First-principles data

substitutional Sb on the Ni site 0.7 Å below the Ni-terminated δ-Ni₂Si(100) surface, axes b < a < c, Sb relaxes off the site
functional: RPBE on rescaled rev-vdW-DF2 geometries
remark: the same calculation in rev-vdW-DF2 missed its lab check on pure metals; reference state: a host atom moved far off its site; reference state: metastable, as a structure with a displaced host atom lies lower
segregation energy (from the like site 3.8 Å deep, negative if this site is favored): -2.94 eV

nickel monoaluminide [Pm3̄m], palladium on an aluminum site at an antiphase domain boundary lying on (112), with a shift of 1/2[11-1]
functional: RPBE on r2SCAN geometries
remark: not checked against measurements
segregation energy (on the site nearest the fault plane, negative if bound): -0.649 eV

silicon [Fd3̄m], nickel interstitial at an intrinsic-type stacking fault with (111) fault plane, charge 0
functional: r2SCAN (VASP)
remark: not checked against measurements
segregation energy (on the lowest site in the fault, negative if bound): -0.328 eV

aluminum arsenide [F4̄3m], nitrogen on an arsenic site at an antiphase domain boundary lying on (110), after sliding sideways from the ideal structure, charge 0
functional: HSE06 on r2SCAN geometries
remark: not checked against measurements; the reference site may not be converged
segregation energy (on the site nearest the fault plane, negative if bound): 0.619 eV
segregation energy (on the lowest site near the fault, negative if bound): -0.325 eV

IrAl [Pm3̄m], ruthenium on an iridium site at an antiphase domain boundary lying on (110), with a shift of 1/2[1-11], after sliding sideways from the ideal structure
functional: r2SCAN
remark: not checked against measurements
segregation energy (on the site nearest the fault plane, negative if bound): 0.830 eV
segregation energy (on the lowest site near the fault, negative if bound): 0.248 eV

Au [Fm-3m], Sb on Au's site at the intrinsic stacking fault on (111)
functional: PBEsol on rescaled r2SCAN geometries (VASP)
remark: not checked against measurements
segregation energy (on the site nearest the fault plane, negative if bound): -0.134 eV

W in place of one Si atom in the top plane of the Si-terminated MnP-type RhSi(011) surface, axes b < a < c
functional: BEEF-vdW on rescaled rev-vdW-DF2 geometries
remark: the same calculation in rev-vdW-DF2 missed its lab check on pure metals; magnetic, but relaxed without spin; reference state: a whole plane shifted sideways, so it may depend on the slab's size
segregation energy (from the like site 4.2 Å deep, negative if this site is favored): 0.20 eV

Ru [Fm-3m], Ca on Ru's site at the coherent twin boundary on (111)
functional: r2SCAN
remark: not checked against measurements; the reference site may not be converged
segregation energy (on the site nearest the fault plane, negative if bound): 0.502 eV
segregation energy (on the lowest site near the fault, negative if bound): -0.160 eV

aluminum phosphide [F4̄3m], Zr_Al at the ISF on the (111) plane, charge +1
functional: HSE06 on r2SCAN geometries (VASP)
remark: not checked against measurements; uncertain by about 0.005 eV from the potential step across the fault
segregation energy (on the site nearest the fault plane, negative if bound, from the side of the polar fault on which the guest's energy is lower): -0.060 eV
segregation energy (on the lowest site near the fault, negative if bound, from the side of the polar fault on which the guest's energy is lower): -0.061 eV

Nb [Im-3m], Bi on Nb's site at the coherent twin boundary on (112), after sliding sideways from the ideal structure
functional: r2SCAN
remark: not checked against measurements; the reference site may not be converged
segregation energy (on the site nearest the fault plane, negative if bound): -0.016 eV

titanium [P6₃/mmc], Ta substituting for Ti at the I2 intrinsic stacking fault on (0001)
functional: PBEsol on r2SCAN geometries
remark: not checked against measurements
segregation energy (on the site nearest the fault plane, negative if bound): -0.166 eV

rhodium [Fm3̄m], Os_Rh at the unstable stacking fault along the 1/6[112̄] slip path on (111)
functional: r2SCAN
remark: not checked against measurements
segregation energy (on the site nearest the fault plane, negative if bound): 0.097 eV
segregation energy (on the lowest site near the fault, negative if bound): -0.057 eV
change in the fault energy per 1% of sites (estimated for a dilute random solution): 1.6 mJ/m²

copper [Fm3̄m], Bi_Cu at the ISF on the (111) plane
functional: RPBE on r2SCAN geometries
remark: not checked against measurements
segregation energy (on the site nearest the fault plane, negative if bound): -0.097 eV

silver [Fm3̄m], Zr_Ag at the ISF on the (111) plane
functional: RPBE on rescaled r2SCAN geometries (VASP)
remark: not checked against measurements
segregation energy (on the site nearest the fault plane, negative if bound): 0.025 eV
segregation energy (on the lowest site near the fault, negative if bound): 0.003 eV

tantalum [Im3̄m], Ge_Ta at the unstable stacking fault along the 1/2[11̄1] slip path on (110)
functional: PBEsol on r2SCAN geometries
remark: not checked against measurements
segregation energy (on the site nearest the fault plane, negative if bound): -0.286 eV

indium nitride [P6₃mc], Ca substituting for In at the I2 intrinsic stacking fault on (0001), charge -1
functional: r2SCAN
remark: not checked against measurements
segregation energy (on the site nearest the fault plane, negative if bound, from the side of the polar fault on which the guest's energy is lower): 0.128 eV
segregation energy (on the lowest site near the fault, negative if bound, from the side of the polar fault on which the guest's energy is lower): 0.057 eV